Relaxed structures from a DFT study of these cases:
- (dimethylamino)dimethyl(3,3,3-trifluoropropyl)silane adsorbed on bare TiN(100)
- the reaction SiMe2(C2H4CF3)(NMe2) → C7H15F3NSi* + H* (by C-H scission, with the H going to the surface's N; SiMe2(C2H4CF3)(NMe2) = (dimethylamino)dimethyl(3,3,3-trifluoropropyl)silane) on bare TiN(100)
- the reaction SiMe2(C2H4CF3)(NMe2) → SiMe2(C2H4CF3)* + NMe2* (SiMe2(C2H4CF3)(NMe2) = (dimethylamino)dimethyl(3,3,3-trifluoropropyl)silane) on bare TiN(100)
- the reaction SiMe2(C2H4CF3)(NMe2) → C7H15F3NSi* + H* (by C-H scission, on the surface's metal atoms; SiMe2(C2H4CF3)(NMe2) = (dimethylamino)dimethyl(3,3,3-trifluoropropyl)silane) on bare TiN(100)

They can include metastable forms and reference structures, such as a clean host or a free molecule. Learned potentials proposed many of the starting structures, and made any amorphous part.

A slab (C7F3H16N53SiTi52), relaxed in r2SCAN+rVV10 with the first 52 atoms held:
132
Lattice="10.77 0 0 0 10.77 0 0 0 27.5" pbc="T T F"
N 0 0 6
Ti 2.071 0.414 6
N 4.142 0.828 6
Ti 6.214 1.243 6
N 8.285 1.657 6
Ti 10.356 2.071 6
N 1.657 2.485 6
Ti 3.728 2.9 6
N 5.799 3.314 6
Ti 7.87 3.728 6
N 9.942 4.142 6
Ti 1.243 4.557 6
N 3.314 4.971 6
Ti 5.385 5.385 6
N 7.456 5.799 6
Ti 9.527 6.214 6
N 0.828 6.628 6
Ti 2.9 7.042 6
N 4.971 7.456 6
Ti 7.042 7.87 6
N 9.113 8.285 6
Ti 0.414 8.699 6
N 2.485 9.113 6
Ti 4.557 9.527 6
N 6.628 9.942 6
Ti 8.699 10.356 6
Ti 0 0 8.112
N 2.071 0.414 8.112
Ti 4.142 0.828 8.112
N 6.214 1.243 8.112
Ti 8.285 1.657 8.112
N 10.356 2.071 8.112
Ti 1.657 2.485 8.112
N 3.728 2.9 8.112
Ti 5.799 3.314 8.112
N 7.87 3.728 8.112
Ti 9.942 4.142 8.112
N 1.243 4.557 8.112
Ti 3.314 4.971 8.112
N 5.385 5.385 8.112
Ti 7.456 5.799 8.112
N 9.527 6.214 8.112
Ti 0.828 6.628 8.112
N 2.9 7.042 8.112
Ti 4.971 7.456 8.112
N 7.042 7.87 8.112
Ti 9.113 8.285 8.112
N 0.414 8.699 8.112
Ti 2.485 9.113 8.112
N 4.557 9.527 8.112
Ti 6.628 9.942 8.112
N 8.699 10.356 8.112
Ti 2.071 0.41 10.226
N 4.143 0.828 10.242
Ti 6.214 1.246 10.232
N 8.285 1.654 10.238
Ti 10.355 2.066 10.225
N 1.658 2.485 10.242
Ti 3.733 2.9 10.23
N 5.799 3.314 10.24
Ti 7.867 3.731 10.223
N 9.941 4.145 10.231
Ti 1.243 4.561 10.227
N 3.314 4.971 10.24
Ti 5.385 5.383 10.227
N 7.457 5.802 10.233
Ti 9.529 6.233 10.245
N 0.827 6.628 10.238
Ti 2.891 7.041 10.23
N 4.972 7.456 10.241
Ti 7.058 7.873 10.237
Ti 0.398 8.692 10.246
N 2.483 9.112 10.242
Ti 4.56 9.528 10.223
N 6.628 9.942 10.236
Ti 8.701 10.339 10.235
N 0 10.767 10.237
N 9.113 8.286 10.257
Ti 0.005 0.006 12.233
Ti 4.142 0.831 12.238
Ti 8.282 1.658 12.229
Ti 1.658 2.484 12.236
Ti 9.946 4.133 12.213
Ti 3.317 4.969 12.236
Ti 7.454 5.799 12.223
Ti 0.83 6.623 12.248
Ti 4.964 7.454 12.231
Ti 2.492 9.115 12.233
Ti 6.619 9.942 12.231
Ti 5.804 3.315 12.251
Ti 9.109 8.291 12.339
N 2.073 0.415 12.396
N 6.215 1.244 12.394
N 10.355 2.072 12.4
N 3.728 2.9 12.395
N 7.874 3.729 12.374
N 1.244 4.55 12.387
N 5.385 5.387 12.387
N 9.524 6.202 12.397
N 2.902 7.04 12.397
N 7.032 7.867 12.382
N 0.422 8.703 12.392
N 4.555 9.527 12.396
N 8.694 10.367 12.368
H 0.286 5.553 14.601
H 8.901 4.096 14.679
H 7.406 6.051 14.662
H 0.879 7.224 14.713
H 7.493 10.001 14.708
H 9.732 10.542 14.679
H 6.921 8.334 14.94
N 9.028 8.571 14.886
F 6.215 3.664 14.955
H 0.235 9.339 14.981
C 0.33 6.435 15.245
C 7.679 9.057 15.237
C 9.989 9.636 15.239
F 7.647 2.145 15.56
C 8.407 4.382 15.611
C 7.985 5.848 15.573
C 7.259 3.42 15.786
Si 9.419 7.067 15.767
H 0.939 6.174 16.114
H 7.585 9.273 16.31
H 9.944 9.89 16.307
H 9.097 4.169 16.433
H 7.289 6.051 16.396
F 6.753 3.461 17.035
C 9.523 7.421 17.607
H 10.397 8.022 17.864
H 8.636 7.927 17.995
H 9.616 6.474 18.147

A slab (C7F3H16N53SiTi52), relaxed in r2SCAN+rVV10 with the first 52 atoms held:
132
Lattice="10.77 0 0 0 10.77 0 0 0 27.5" pbc="T T F"
N 0 0 6
Ti 2.071 0.414 6
N 4.142 0.828 6
Ti 6.214 1.243 6
N 8.285 1.657 6
Ti 10.356 2.071 6
N 1.657 2.485 6
Ti 3.728 2.9 6
N 5.799 3.314 6
Ti 7.87 3.728 6
N 9.942 4.142 6
Ti 1.243 4.557 6
N 3.314 4.971 6
Ti 5.385 5.385 6
N 7.456 5.799 6
Ti 9.527 6.214 6
N 0.828 6.628 6
Ti 2.9 7.042 6
N 4.971 7.456 6
Ti 7.042 7.87 6
N 9.113 8.285 6
Ti 0.414 8.699 6
N 2.485 9.113 6
Ti 4.557 9.527 6
N 6.628 9.942 6
Ti 8.699 10.356 6
Ti 0 0 8.112
N 2.071 0.414 8.112
Ti 4.142 0.828 8.112
N 6.214 1.243 8.112
Ti 8.285 1.657 8.112
N 10.356 2.071 8.112
Ti 1.657 2.485 8.112
N 3.728 2.9 8.112
Ti 5.799 3.314 8.112
N 7.87 3.728 8.112
Ti 9.942 4.142 8.112
N 1.243 4.557 8.112
Ti 3.314 4.971 8.112
N 5.385 5.385 8.112
Ti 7.456 5.799 8.112
N 9.527 6.214 8.112
Ti 0.828 6.628 8.112
N 2.9 7.042 8.112
Ti 4.971 7.456 8.112
N 7.042 7.87 8.112
Ti 9.113 8.285 8.112
N 0.414 8.699 8.112
Ti 2.485 9.113 8.112
N 4.557 9.527 8.112
Ti 6.628 9.942 8.112
N 8.699 10.356 8.112
Ti 2.056 0.408 10.247
N 4.139 0.827 10.242
Ti 6.216 1.243 10.224
N 8.285 1.658 10.236
Ti 10.359 2.055 10.236
N 1.657 2.482 10.237
Ti 3.727 2.897 10.226
N 5.799 3.313 10.241
Ti 7.872 3.731 10.231
N 9.943 4.139 10.238
Ti 1.243 4.55 10.225
N 3.316 4.97 10.242
Ti 5.389 5.384 10.23
N 7.458 5.8 10.241
Ti 9.524 6.216 10.224
N 0.828 6.629 10.232
Ti 2.9 7.046 10.227
N 4.971 7.456 10.241
Ti 7.042 7.869 10.227
N 9.115 8.288 10.234
Ti 0.417 8.717 10.244
N 2.484 9.114 10.237
Ti 4.547 9.527 10.23
N 6.629 9.942 10.242
Ti 8.716 10.359 10.237
N 0 0 10.258
Ti 4.149 0.831 12.233
Ti 8.275 1.658 12.231
Ti 1.662 2.49 12.233
Ti 5.799 3.315 12.237
Ti 9.939 4.144 12.23
Ti 3.316 4.969 12.236
Ti 0.833 6.619 12.213
Ti 4.974 7.455 12.236
Ti 9.111 8.284 12.223
Ti 2.487 9.108 12.248
Ti 6.622 9.94 12.231
Ti 10.767 0.005 12.339
Ti 7.461 5.8 12.25
N 2.079 0.419 12.392
N 6.213 1.242 12.397
N 10.351 2.082 12.368
N 3.731 2.9 12.397
N 7.871 3.728 12.393
N 1.243 4.557 12.401
N 5.385 5.385 12.395
N 9.531 6.214 12.376
N 2.901 7.035 12.388
N 7.042 7.872 12.388
N 0.412 8.688 12.399
N 4.56 9.526 12.397
N 8.689 10.353 12.382
H 1.958 8.042 14.601
H 9.147 1.709 14.711
H 0.614 2.26 14.674
H 10.594 6.584 14.681
H 9.081 8.524 14.67
H 2.545 9.716 14.697
N 10.689 0.286 14.887
H 8.584 0.04 14.953
H 1.893 1.062 14.976
F 7.901 6.141 14.982
C 9.34 0.768 15.243
C 0.877 1.356 15.236
C 2.001 8.929 15.238
F 9.356 4.62 15.524
C 10.098 6.862 15.615
C 9.663 8.325 15.579
C 8.961 5.887 15.787
Si 0.32 9.554 15.767
H 2.616 8.675 16.105
H 9.25 0.989 16.316
H 0.833 1.612 16.303
H 0.024 6.656 16.434
H 8.969 8.523 16.405
F 8.479 5.893 17.046
C 0.433 9.912 17.605
H 1.301 10.526 17.855
H 10.312 10.405 18.001
H 0.544 8.967 18.146

A slab (C7F3H16N53SiTi52), relaxed in r2SCAN+rVV10 with the first 52 atoms held:
132
Lattice="10.77 0 0 0 10.77 0 0 0 27.5" pbc="T T F"
N 0 0 6
Ti 2.071 0.414 6
N 4.142 0.828 6
Ti 6.214 1.243 6
N 8.285 1.657 6
Ti 10.356 2.071 6
N 1.657 2.485 6
Ti 3.728 2.9 6
N 5.799 3.314 6
Ti 7.87 3.728 6
N 9.942 4.142 6
Ti 1.243 4.557 6
N 3.314 4.971 6
Ti 5.385 5.385 6
N 7.456 5.799 6
Ti 9.527 6.214 6
N 0.828 6.628 6
Ti 2.9 7.042 6
N 4.971 7.456 6
Ti 7.042 7.87 6
N 9.113 8.285 6
Ti 0.414 8.699 6
N 2.485 9.113 6
Ti 4.557 9.527 6
N 6.628 9.942 6
Ti 8.699 10.356 6
Ti 0 0 8.112
N 2.071 0.414 8.112
Ti 4.142 0.828 8.112
N 6.214 1.243 8.112
Ti 8.285 1.657 8.112
N 10.356 2.071 8.112
Ti 1.657 2.485 8.112
N 3.728 2.9 8.112
Ti 5.799 3.314 8.112
N 7.87 3.728 8.112
Ti 9.942 4.142 8.112
N 1.243 4.557 8.112
Ti 3.314 4.971 8.112
N 5.385 5.385 8.112
Ti 7.456 5.799 8.112
N 9.527 6.214 8.112
Ti 0.828 6.628 8.112
N 2.9 7.042 8.112
Ti 4.971 7.456 8.112
N 7.042 7.87 8.112
Ti 9.113 8.285 8.112
N 0.414 8.699 8.112
Ti 2.485 9.113 8.112
N 4.557 9.527 8.112
Ti 6.628 9.942 8.112
N 8.699 10.356 8.112
Ti 2.069 0.415 10.225
N 4.143 0.83 10.241
Ti 6.216 1.244 10.225
N 8.287 1.655 10.242
Ti 10.357 2.064 10.228
N 1.656 2.487 10.241
Ti 3.727 2.905 10.231
N 5.799 3.315 10.241
Ti 7.869 3.732 10.223
N 9.941 4.144 10.24
Ti 1.245 4.562 10.23
N 3.313 4.972 10.24
Ti 5.381 5.385 10.23
N 7.457 5.8 10.236
Ti 9.529 6.231 10.242
N 0.826 6.629 10.231
Ti 2.891 7.037 10.227
N 4.972 7.457 10.24
Ti 7.06 7.873 10.233
Ti 0.396 8.694 10.247
N 2.483 9.113 10.235
Ti 4.562 9.528 10.223
N 6.631 9.942 10.237
Ti 8.705 10.341 10.244
N 0 10.767 10.239
N 9.113 8.285 10.255
Ti 0.007 0.003 12.242
Ti 4.143 0.831 12.235
Ti 8.284 1.663 12.233
Ti 1.658 2.489 12.237
Ti 5.798 3.314 12.237
Ti 9.942 4.133 12.229
Ti 7.453 5.79 12.23
Ti 0.833 6.625 12.236
Ti 4.967 7.456 12.227
Ti 2.497 9.119 12.219
Ti 6.623 9.949 12.231
Ti 3.313 4.972 12.252
Ti 9.105 8.279 12.336
N 2.077 0.416 12.389
N 6.214 1.245 12.396
N 10.357 2.073 12.398
N 3.728 2.9 12.395
N 7.871 3.726 12.396
N 1.242 4.555 12.377
N 5.385 5.387 12.396
N 9.527 6.201 12.384
N 2.903 7.049 12.379
N 7.029 7.869 12.368
N 0.422 8.701 12.394
N 4.557 9.529 12.397
N 8.697 10.364 12.391
H 1.555 7.38 14.511
H 0.188 6.258 14.623
H 7.283 6.772 14.68
H 6.934 9.04 14.722
H 1.232 10.105 14.787
H 10.337 10.696 14.759
F 3.152 5.247 14.938
H 8.883 6.046 14.933
N 8.841 8.171 14.873
H 8.245 10.206 14.98
C 8.233 6.872 15.219
C 0.792 6.981 15.192
C 7.876 9.22 15.255
C 0.292 10.115 15.343
F 1.398 4.06 15.437
Si 10.41 8.397 15.701
C 2.229 5.006 15.909
C 1.497 6.252 16.337
H 8.003 6.801 16.291
H 7.65 9.197 16.329
H 0.458 10.675 16.267
H 2.235 6.895 16.822
F 2.902 4.458 16.94
H 0.795 5.928 17.108
C 10.139 8.287 17.557
H 9.708 7.34 17.886
H 9.485 9.09 17.905
H 0.324 8.41 18.077

A slab (C7F3H16N53SiTi52), relaxed in r2SCAN+rVV10 with the first 52 atoms held:
132
Lattice="10.77 0 0 0 10.77 0 0 0 27.5" pbc="T T F"
N 0 0 6
Ti 2.071 0.414 6
N 4.142 0.828 6
Ti 6.214 1.243 6
N 8.285 1.657 6
Ti 10.356 2.071 6
N 1.657 2.485 6
Ti 3.728 2.9 6
N 5.799 3.314 6
Ti 7.87 3.728 6
N 9.942 4.142 6
Ti 1.243 4.557 6
N 3.314 4.971 6
Ti 5.385 5.385 6
N 7.456 5.799 6
Ti 9.527 6.214 6
N 0.828 6.628 6
Ti 2.9 7.042 6
N 4.971 7.456 6
Ti 7.042 7.87 6
N 9.113 8.285 6
Ti 0.414 8.699 6
N 2.485 9.113 6
Ti 4.557 9.527 6
N 6.628 9.942 6
Ti 8.699 10.356 6
Ti 0 0 8.112
N 2.071 0.414 8.112
Ti 4.142 0.828 8.112
N 6.214 1.243 8.112
Ti 8.285 1.657 8.112
N 10.356 2.071 8.112
Ti 1.657 2.485 8.112
N 3.728 2.9 8.112
Ti 5.799 3.314 8.112
N 7.87 3.728 8.112
Ti 9.942 4.142 8.112
N 1.243 4.557 8.112
Ti 3.314 4.971 8.112
N 5.385 5.385 8.112
Ti 7.456 5.799 8.112
N 9.527 6.214 8.112
Ti 0.828 6.628 8.112
N 2.9 7.042 8.112
Ti 4.971 7.456 8.112
N 7.042 7.87 8.112
Ti 9.113 8.285 8.112
N 0.414 8.699 8.112
Ti 2.485 9.113 8.112
N 4.557 9.527 8.112
Ti 6.628 9.942 8.112
N 8.699 10.356 8.112
N 10.768 0 10.243
Ti 2.072 0.414 10.224
N 4.143 0.829 10.242
Ti 6.215 1.238 10.234
N 8.284 1.658 10.234
Ti 10.354 2.076 10.234
N 1.657 2.485 10.241
Ti 3.728 2.9 10.226
N 5.8 3.314 10.243
Ti 7.875 3.731 10.232
N 9.941 4.142 10.237
Ti 1.237 4.556 10.228
N 3.314 4.971 10.242
Ti 5.392 5.387 10.229
N 7.457 5.8 10.238
Ti 9.522 6.206 10.24
N 0.827 6.627 10.242
Ti 2.9 7.042 10.225
N 4.971 7.457 10.239
Ti 7.043 7.873 10.234
N 9.113 8.283 10.243
Ti 0.412 8.696 10.223
N 2.486 9.113 10.241
Ti 4.564 9.53 10.23
N 6.628 9.941 10.241
Ti 8.692 10.355 10.232
Ti 4.141 0.828 12.236
Ti 8.278 1.657 12.227
Ti 1.661 2.484 12.236
Ti 5.801 3.317 12.238
Ti 3.312 4.97 12.236
Ti 7.453 5.8 12.249
Ti 0.832 6.63 12.237
Ti 4.965 7.46 12.231
Ti 9.115 8.285 12.238
Ti 2.485 9.114 12.236
Ti 0.003 10.766 12.235
Ti 9.944 4.142 12.251
Ti 6.63 9.94 12.263
N 2.072 0.414 12.393
N 6.211 1.247 12.389
N 10.357 2.064 12.389
N 3.727 2.9 12.396
N 7.869 3.726 12.38
N 1.247 4.556 12.39
N 5.378 5.384 12.384
N 9.53 6.217 12.401
N 2.899 7.043 12.392
N 7.041 7.869 12.382
N 0.416 8.699 12.392
N 4.552 9.527 12.387
N 8.704 10.355 12.391
H 9.943 3.137 14.552
H 6.391 5.955 14.582
F 6.643 9.876 14.744
H 8.475 1.033 14.781
H 8.162 5.952 14.804
H 10.016 4.888 14.898
H 6.829 1.617 15.053
C 9.977 3.89 15.349
C 7.202 5.767 15.3
C 7.675 1.115 15.529
H 5.037 4.284 15.53
N 7.117 4.401 15.782
C 7.243 10.475 15.823
H 0.155 3.746 15.875
H 7.098 6.524 16.094
F 8.268 9.678 16.17
C 5.793 4.11 16.306
Si 8.522 3.685 16.504
H 5.716 3.066 16.614
C 8.161 1.855 16.773
F 6.335 10.409 16.813
H 9.073 1.385 17.156
H 5.525 4.738 17.171
H 7.419 1.761 17.573
H 9.192 5.492 18.066
C 8.936 4.434 18.168
H 9.79 3.936 18.635
H 8.092 4.365 18.859

A slab (C7F3H16N53SiTi52), relaxed in r2SCAN+rVV10 with the first 52 atoms held:
132
Lattice="10.77 0 0 0 10.77 0 0 0 27.5" pbc="T T F"
N 0 0 6
Ti 2.071 0.414 6
N 4.142 0.828 6
Ti 6.214 1.243 6
N 8.285 1.657 6
Ti 10.356 2.071 6
N 1.657 2.485 6
Ti 3.728 2.9 6
N 5.799 3.314 6
Ti 7.87 3.728 6
N 9.942 4.142 6
Ti 1.243 4.557 6
N 3.314 4.971 6
Ti 5.385 5.385 6
N 7.456 5.799 6
Ti 9.527 6.214 6
N 0.828 6.628 6
Ti 2.9 7.042 6
N 4.971 7.456 6
Ti 7.042 7.87 6
N 9.113 8.285 6
Ti 0.414 8.699 6
N 2.485 9.113 6
Ti 4.557 9.527 6
N 6.628 9.942 6
Ti 8.699 10.356 6
Ti 0 0 8.112
N 2.071 0.414 8.112
Ti 4.142 0.828 8.112
N 6.214 1.243 8.112
Ti 8.285 1.657 8.112
N 10.356 2.071 8.112
Ti 1.657 2.485 8.112
N 3.728 2.9 8.112
Ti 5.799 3.314 8.112
N 7.87 3.728 8.112
Ti 9.942 4.142 8.112
N 1.243 4.557 8.112
Ti 3.314 4.971 8.112
N 5.385 5.385 8.112
Ti 7.456 5.799 8.112
N 9.527 6.214 8.112
Ti 0.828 6.628 8.112
N 2.9 7.042 8.112
Ti 4.971 7.456 8.112
N 7.042 7.87 8.112
Ti 9.113 8.285 8.112
N 0.414 8.699 8.112
Ti 2.485 9.113 8.112
N 4.557 9.527 8.112
Ti 6.628 9.942 8.112
N 8.699 10.356 8.112
Ti 2.068 0.415 10.225
N 4.143 0.83 10.241
Ti 6.216 1.244 10.226
N 8.287 1.655 10.242
Ti 10.357 2.065 10.228
N 1.657 2.487 10.24
Ti 3.728 2.905 10.231
N 5.799 3.315 10.241
Ti 7.869 3.732 10.224
N 9.941 4.144 10.241
Ti 1.245 4.562 10.231
N 3.313 4.971 10.24
Ti 5.38 5.385 10.231
N 7.456 5.8 10.236
Ti 9.529 6.23 10.242
N 0.826 6.629 10.231
Ti 2.891 7.037 10.226
N 4.973 7.456 10.24
Ti 7.06 7.872 10.233
Ti 0.396 8.695 10.247
N 2.484 9.112 10.235
Ti 4.562 9.527 10.223
N 6.631 9.942 10.237
Ti 8.705 10.34 10.244
N 0 10.768 10.24
N 9.113 8.284 10.255
Ti 0.008 0.003 12.243
Ti 4.143 0.83 12.235
Ti 8.284 1.663 12.234
Ti 1.658 2.488 12.237
Ti 5.798 3.313 12.238
Ti 9.942 4.133 12.23
Ti 7.453 5.79 12.23
Ti 0.832 6.626 12.237
Ti 4.967 7.456 12.227
Ti 2.497 9.119 12.218
Ti 6.623 9.948 12.231
Ti 3.313 4.971 12.253
Ti 9.105 8.279 12.335
N 2.077 0.416 12.388
N 6.214 1.244 12.396
N 10.358 2.073 12.399
N 3.728 2.899 12.394
N 7.871 3.726 12.397
N 1.242 4.555 12.379
N 5.385 5.386 12.396
N 9.527 6.201 12.385
N 2.904 7.049 12.379
N 7.029 7.868 12.368
N 0.422 8.701 12.393
N 4.557 9.529 12.397
N 8.696 10.364 12.389
H 1.548 7.408 14.503
H 0.195 6.273 14.638
H 7.289 6.768 14.679
H 6.925 9.033 14.718
H 10.318 10.709 14.732
H 1.219 10.13 14.786
F 3.154 5.268 14.936
H 8.894 6.053 14.93
N 8.838 8.176 14.871
H 8.228 10.208 14.979
C 8.238 6.874 15.218
C 0.796 7.009 15.195
C 7.865 9.219 15.252
C 0.272 10.139 15.329
F 1.4 4.096 15.473
Si 10.404 8.418 15.698
C 2.241 5.044 15.921
H 0.423 10.711 16.249
C 1.519 6.299 16.34
H 8.01 6.8 16.29
H 7.637 9.193 16.327
H 2.267 6.949 16.801
F 2.926 4.509 16.952
H 0.831 5.988 17.13
C 10.134 8.317 17.555
H 9.715 7.366 17.888
H 9.47 9.114 17.897
H 0.317 8.455 18.075

A slab (C7F3H16N53SiTi52), relaxed in r2SCAN+rVV10 with the first 52 atoms held:
132
Lattice="10.77 0 0 0 10.77 0 0 0 27.5" pbc="T T F"
N 0 0 6
Ti 2.071 0.414 6
N 4.142 0.828 6
Ti 6.214 1.243 6
N 8.285 1.657 6
Ti 10.356 2.071 6
N 1.657 2.485 6
Ti 3.728 2.9 6
N 5.799 3.314 6
Ti 7.87 3.728 6
N 9.942 4.142 6
Ti 1.243 4.557 6
N 3.314 4.971 6
Ti 5.385 5.385 6
N 7.456 5.799 6
Ti 9.527 6.214 6
N 0.828 6.628 6
Ti 2.9 7.042 6
N 4.971 7.456 6
Ti 7.042 7.87 6
N 9.113 8.285 6
Ti 0.414 8.699 6
N 2.485 9.113 6
Ti 4.557 9.527 6
N 6.628 9.942 6
Ti 8.699 10.356 6
Ti 0 0 8.112
N 2.071 0.414 8.112
Ti 4.142 0.828 8.112
N 6.214 1.243 8.112
Ti 8.285 1.657 8.112
N 10.356 2.071 8.112
Ti 1.657 2.485 8.112
N 3.728 2.9 8.112
Ti 5.799 3.314 8.112
N 7.87 3.728 8.112
Ti 9.942 4.142 8.112
N 1.243 4.557 8.112
Ti 3.314 4.971 8.112
N 5.385 5.385 8.112
Ti 7.456 5.799 8.112
N 9.527 6.214 8.112
Ti 0.828 6.628 8.112
N 2.9 7.042 8.112
Ti 4.971 7.456 8.112
N 7.042 7.87 8.112
Ti 9.113 8.285 8.112
N 0.414 8.699 8.112
Ti 2.485 9.113 8.112
N 4.557 9.527 8.112
Ti 6.628 9.942 8.112
N 8.699 10.356 8.112
N 0 -0.001 10.241
Ti 2.07 0.421 10.228
N 4.14 0.831 10.242
Ti 6.211 1.242 10.226
N 8.285 1.656 10.241
Ti 10.359 2.071 10.225
N 1.657 2.488 10.239
Ti 3.721 2.916 10.244
N 5.796 3.314 10.237
Ti 7.865 3.728 10.223
N 9.944 4.143 10.235
Ti 1.261 4.561 10.247
Ti 5.367 5.383 10.233
N 7.454 5.799 10.24
Ti 9.536 6.219 10.227
N 0.831 6.627 10.231
Ti 2.898 7.025 10.242
N 4.97 7.455 10.236
Ti 7.046 7.87 10.23
N 9.114 8.284 10.24
Ti 0.412 8.694 10.23
N 2.485 9.112 10.24
Ti 4.558 9.524 10.223
N 6.628 9.941 10.241
Ti 8.7 10.351 10.231
N 3.314 4.971 10.255
Ti 4.143 0.823 12.233
Ti 8.284 1.655 12.235
Ti 1.649 2.483 12.242
Ti 5.804 3.307 12.231
Ti 9.93 4.136 12.219
Ti 7.46 5.799 12.227
Ti 0.824 6.631 12.236
Ti 4.974 7.466 12.23
Ti 2.485 9.123 12.228
Ti 6.629 9.943 12.237
Ti -0.001 10.767 12.237
Ti 3.322 4.977 12.336
Ti 9.113 8.284 12.253
N 2.07 0.413 12.398
N 6.213 1.241 12.396
N 10.35 2.07 12.389
N 3.73 2.892 12.391
N 7.87 3.727 12.397
N 1.235 4.555 12.394
N 5.398 5.388 12.369
N 9.523 6.207 12.379
N 2.9 7.055 12.384
N 7.042 7.869 12.396
N 0.415 8.701 12.377
N 4.556 9.529 12.396
N 8.699 10.356 12.394
H 0.107 5.882 14.501
H 1.47 7.008 14.625
H 2.081 2.574 14.746
H 5.492 4.217 14.725
H 5.144 6.487 14.679
H 0.413 3.155 14.813
N 3.585 5.089 14.873
H 3.544 7.212 14.936
F 9.261 8.001 14.931
H 4.179 3.053 14.979
C 0.865 6.281 15.188
C 4.195 6.386 15.22
C 1.365 3.148 15.348
C 4.549 4.038 15.256
F 0.239 9.197 15.433
Si 2.016 4.866 15.702
C 10.183 8.247 15.903
H 1.223 2.582 16.273
H 4.773 4.06 16.331
H 4.426 6.456 16.292
C 0.15 7.004 16.331
H 10.183 6.356 16.812
F 9.504 8.789 16.934
H 0.846 7.331 17.106
C 2.287 4.981 17.557
H 2.947 4.183 17.905
H 2.713 5.932 17.884
H 1.335 4.853 18.08

A slab (C7F3H16N53SiTi52), relaxed in r2SCAN+rVV10 with the first 52 atoms held:
132
Lattice="10.77 0 0 0 10.77 0 0 0 27.5" pbc="T T F"
N 0 0 6
Ti 2.071 0.414 6
N 4.142 0.828 6
Ti 6.214 1.243 6
N 8.285 1.657 6
Ti 10.356 2.071 6
N 1.657 2.485 6
Ti 3.728 2.9 6
N 5.799 3.314 6
Ti 7.87 3.728 6
N 9.942 4.142 6
Ti 1.243 4.557 6
N 3.314 4.971 6
Ti 5.385 5.385 6
N 7.456 5.799 6
Ti 9.527 6.214 6
N 0.828 6.628 6
Ti 2.9 7.042 6
N 4.971 7.456 6
Ti 7.042 7.87 6
N 9.113 8.285 6
Ti 0.414 8.699 6
N 2.485 9.113 6
Ti 4.557 9.527 6
N 6.628 9.942 6
Ti 8.699 10.356 6
Ti 0 0 8.112
N 2.071 0.414 8.112
Ti 4.142 0.828 8.112
N 6.214 1.243 8.112
Ti 8.285 1.657 8.112
N 10.356 2.071 8.112
Ti 1.657 2.485 8.112
N 3.728 2.9 8.112
Ti 5.799 3.314 8.112
N 7.87 3.728 8.112
Ti 9.942 4.142 8.112
N 1.243 4.557 8.112
Ti 3.314 4.971 8.112
N 5.385 5.385 8.112
Ti 7.456 5.799 8.112
N 9.527 6.214 8.112
Ti 0.828 6.628 8.112
N 2.9 7.042 8.112
Ti 4.971 7.456 8.112
N 7.042 7.87 8.112
Ti 9.113 8.285 8.112
N 0.414 8.699 8.112
Ti 2.485 9.113 8.112
N 4.557 9.527 8.112
Ti 6.628 9.942 8.112
N 8.699 10.356 8.112
Ti 2.052 0.402 10.234
N 4.137 0.827 10.231
Ti 6.215 1.243 10.213
N 8.287 1.657 10.236
Ti 10.359 2.069 10.246
N 1.655 2.486 10.238
Ti 3.722 2.893 10.215
N 5.8 3.313 10.235
Ti 7.883 3.738 10.232
N 9.942 4.142 10.247
Ti 1.226 4.575 10.234
N 3.311 4.97 10.239
Ti 5.387 5.383 10.225
N 7.461 5.802 10.235
Ti 9.548 6.219 10.217
Ti 2.874 7.045 10.235
N 4.965 7.456 10.233
Ti 7.051 7.87 10.225
N 9.119 8.286 10.233
N 2.483 9.113 10.233
Ti 4.546 9.529 10.214
N 6.629 9.942 10.234
Ti 8.723 10.356 10.232
N 0.827 6.629 10.258
Ti 0.423 8.687 10.258
N 0.002 10.767 10.258
Ti 4.151 0.836 12.219
Ti 8.269 1.636 12.23
Ti 1.676 2.483 12.231
Ti 5.796 3.298 12.229
Ti 3.341 4.951 12.233
Ti 7.35 5.784 12.219
Ti 4.957 7.465 12.223
Ti 9.09 8.381 12.217
Ti 6.605 9.943 12.222
Ti 9.953 4.048 12.266
N 1.25 4.547 12.347
Ti 2.498 9.136 12.25
Ti 0.009 0.019 12.355
N 2.087 0.422 12.377
N 6.209 1.241 12.39
N 10.356 2.069 12.403
N 3.732 2.894 12.389
N 7.861 3.729 12.387
N 5.376 5.378 12.402
N 9.478 6.219 12.429
Ti 0.944 6.627 12.381
N 2.918 7.039 12.398
N 7.037 7.872 12.392
N 0.413 8.696 12.371
N 4.565 9.534 12.371
N 8.682 10.36 12.378
H 9.634 6.232 13.44
H 2.728 8.386 14.454
F 10.087 4.529 14.642
H 9.68 7.956 14.553
H 2.829 10.162 14.62
C 0.646 6.589 14.72
H 8.897 1.055 14.846
H 0.214 2.1 14.84
N 10.733 0.009 14.855
H 1.73 1.189 14.95
H 1.692 6.756 14.991
H 8.736 10.076 15.036
C 2.501 9.24 15.106
C 10.516 7.724 15.24
C 9.34 0.169 15.315
C 0.692 1.226 15.284
F 1.415 4.433 15.279
C 0.359 5.268 15.306
Si 0.699 9.313 15.609
H 3.142 9.103 15.981
H 10.018 7.456 16.181
H 9.288 0.318 16.402
H 0.676 1.352 16.374
F 10.674 5.246 16.589
C 0.668 9.514 17.473
H 1.276 10.348 17.828
H 1.083 8.6 17.911
H 10.43 9.629 17.876
